DFT results

With harmonic transition-state theory on optB88-vdW//rev-vdW-DF2, we obtain for F transfer from adsorbed SiFI to the Si/Ti-terminated C54-TiSi2(131) surface (unit cell with a < b < c) to give SiI* and F* (remark: the same calculation in rev-vdW-DF2 missed its lab check on barriers) a log10 of the forward rate constant in s⁻¹ (200 °C) of 11.6, a log10 of the forward rate constant in s⁻¹ (300 °C) of 11.9 and a log10 of the forward rate constant in s⁻¹ (400 °C) of 12.0. With harmonic transition-state theory on optB88-vdW//rev-vdW-DF2, we obtain for the reaction MoO2Cl2* + Si* → MoO2Cl* + SiCl* on Si-terminated hexagonal MoSi2(10-11) (remark: the same calculation in rev-vdW-DF2 missed its lab check on barriers) a log10 of the forward rate constant in s⁻¹ (200 °C, per site at unit coverages) of 3.0, a log10 of the forward rate constant in s⁻¹ (300 °C, per site at unit coverages) of 4.7, a log10 of the forward rate constant in s⁻¹ (400 °C, per site at unit coverages) of 5.9 and a log10 of the backward rate constant in s⁻¹ (300 °C, per site at unit coverages) of 1.5. Calculations on the reaction SiH2Cl2* → SiH2Cl* + Cl* on Si-terminated CoSi2(111) precovered with 6.3 CH2CHCH2 per nm² (1.12 nm² surface supercell) with harmonic transition-state theory on r²SCAN+rVV10//rev-vdW-DF2 (remark: the same calculation in rev-vdW-DF2 missed its lab check on clean surfaces' barriers; the surface itself rearranges; the layer rearranges into a higher form than its reference, and a lower one may exist; the search may have missed a lower arrangement of the layer; only an estimate, as no saddle converged) yield a log10 of the forward rate constant in s⁻¹ (200 °C) of -68.4, a log10 of the forward rate constant in s⁻¹ (300 °C) of -54.6, a log10 of the forward rate constant in s⁻¹ (400 °C) of -44.9 and a log10 of the backward rate constant in s⁻¹ (300 °C, per site at unit coverages) of -44.9. Calculations on the reaction N2H4* → NH2NH* + H* on Ir(111) precovered with 1.2 (MeCp) per nm² (1.61 nm² cell) with harmonic transition-state theory on rev-vdW-DF2 (remark: this method missed its lab check on clean surfaces' barriers) yield a log10 of the forward rate constant in s⁻¹ (200 °C) of 6.3, a log10 of the forward rate constant in s⁻¹ (300 °C) of 7.2, a log10 of the forward rate constant in s⁻¹ (400 °C) of 7.9 and a log10 of the backward rate constant in s⁻¹ (300 °C, per site at unit coverages) of 5.6. Calculations on loss of one H atom from adsorbed CH2CHCH2 to the surface, forming CH2CCH2* and H*, on Al-terminated CuAl2(001) (θ phase) with harmonic transition-state theory on r²SCAN+rVV10//rev-vdW-DF2 (remark: the same calculation in rev-vdW-DF2 missed its lab check on barriers) yield a log10 of the forward rate constant in s⁻¹ (200 °C) of 0.1, a log10 of the forward rate constant in s⁻¹ (300 °C) of 2.4, a log10 of the forward rate constant in s⁻¹ (400 °C) of 4.1 and a log10 of the backward rate constant in s⁻¹ (300 °C, per site at unit coverages) of 4.4. Calculations on the surface reaction CH3(ads) + O(ads) → CH2(ads) + OH(ads) on Ru(10-11) with harmonic transition-state theory on r²SCAN+rVV10//rev-vdW-DF2 (remark: the same calculation in rev-vdW-DF2 missed its lab check on barriers) yield a log10 of the forward rate constant in s⁻¹ (200 °C, per site at unit coverages) of -1.1, a log10 of the forward rate constant in s⁻¹ (300 °C, per site at unit coverages) of 1.3, a log10 of the forward rate constant in s⁻¹ (400 °C, per site at unit coverages) of 3.1 and a log10 of the backward rate constant in s⁻¹ (300 °C, per site at unit coverages) of 3.5. Calculations on Al(N(CH3)2)2Br → Al(N(CH3)2)2 + Br (all species adsorbed, Al3Ta(110), Al termination) with harmonic transition-state theory on r²SCAN+rVV10//rev-vdW-DF2 (remark: the same calculation in rev-vdW-DF2 missed its lab check on barriers) yield a log10 of the forward rate constant in s⁻¹ (200 °C) of 6.6, a log10 of the forward rate constant in s⁻¹ (300 °C) of 7.7, a log10 of the forward rate constant in s⁻¹ (400 °C) of 8.5, a log10 of the backward rate constant in s⁻¹ (300 °C, per site at unit coverages) of 12.2 and a log10 of the reaction probability per collision from the gas (300 °C) of 0.0. Calculations on the reaction CH3C(O)2N* → CH3C(O)N* + O* on Cu(111) with harmonic transition-state theory on r²SCAN+rVV10//rev-vdW-DF2 (remark: the same calculation in rev-vdW-DF2 missed its lab check on barriers) yield a log10 of the forward rate constant in s⁻¹ (200 °C) of 12.2, a log10 of the forward rate constant in s⁻¹ (300 °C) of 12.4, a log10 of the forward rate constant in s⁻¹ (400 °C) of 12.5 and a log10 of the backward rate constant in s⁻¹ (300 °C, per site at unit coverages) of -0.6. Calculations on the reaction Rh(MeCp)(chd)* → Rh(MeCp)* + chd* on Rh(211) (chd: 1,3-cyclohexadiene) with harmonic transition-state theory on r²SCAN+rVV10//rev-vdW-DF2 (remark: the same calculation in rev-vdW-DF2 missed its lab check on barriers; DFT didn't follow the whole path; the slab's lower magnetic state isn't used) yield a log10 of the forward rate constant in s⁻¹ (200 °C) of 11.8, a log10 of the forward rate constant in s⁻¹ (300 °C) of 12.0, a log10 of the forward rate constant in s⁻¹ (400 °C) of 12.2, a log10 of the backward rate constant in s⁻¹ (300 °C, per site at unit coverages) of -7.8 and a log10 of the reaction probability per collision from the gas (300 °C) of 0.0. Calculations on *CH2N → *CH2 + *N over Mo(111) with harmonic transition-state theory on RPBE//rev-vdW-DF2 yield a log10 of the forward rate constant in s⁻¹ (200 °C) of 5.1, a log10 of the forward rate constant in s⁻¹ (300 °C) of 6.6, a log10 of the forward rate constant in s⁻¹ (400 °C) of 7.6 and a log10 of the backward rate constant in s⁻¹ (300 °C, per site at unit coverages) of 0.8. With harmonic transition-state theory on optB88-vdW//rev-vdW-DF2, we obtain for Al(C2H5)* + H* → Al* + C2H6* on the Al-terminated Al3Ti(110) surface (remark: the same calculation in rev-vdW-DF2 missed its lab check on barriers) a log10 of the forward rate constant in s⁻¹ (200 °C, per site at unit coverages) of -5.6, a log10 of the forward rate constant in s⁻¹ (300 °C, per site at unit coverages) of -2.3, a log10 of the forward rate constant in s⁻¹ (400 °C, per site at unit coverages) of 0.0 and a log10 of the backward rate constant in s⁻¹ (300 °C, per site at unit coverages) of -3.4. Calculations on the decomposition of chemisorbed or physisorbed SiH3I to surface-bound SiH2I and H on Co/Si-terminated CoSi(100) with harmonic transition-state theory on RPBE//rev-vdW-DF2 (remark: it probably has a faster way to split) yield a log10 of the forward rate constant in s⁻¹ (200 °C) of 10.4, a log10 of the forward rate constant in s⁻¹ (300 °C) of 11.0, a log10 of the forward rate constant in s⁻¹ (400 °C) of 11.3, a log10 of the backward rate constant in s⁻¹ (300 °C, per site at unit coverages) of 9.4 and a log10 of the reaction probability per collision from the gas (300 °C) of 0.0.